Calculated properties

θ-Al₂O₃ in C2/m, nitrogen–nitrogen defect pair (N_O–N_O), charge +1, spin 1/2, on the O site with 3 Al at a mean 1.79 Å and the O site with 3 Al at a mean 1.79 Å, about C2h symmetry, nucleus: Al with 5 O at 1.85 to 2.00 Å and 1 N at 2.04 Å, 2.04 Å from the atom with the most spin, mean of 2 alike; PBEsol on HSE06 geometries (remark: this charge is never the stable one); quadrupole coupling eQVzz/h of ²⁷Al 2.67 MHz; net spin on the atom (in its Voronoi cell) -0.002 electrons
wurtzite AlN in P63mc, Ge on Al's site next to O on N's site, charge +1, spin 1/2, about Cs symmetry, nucleus: Al with 4 N at 1.87 to 1.90 Å, 6.31 Å from the atom with the most spin, mean of 2 alike; PBEsol on HSE06 geometries (remark: this charge is never the stable one); quadrupole coupling eQVzz/h of ²⁷Al 2.00 MHz; net spin on the atom (in its Voronoi cell) 0.002 electrons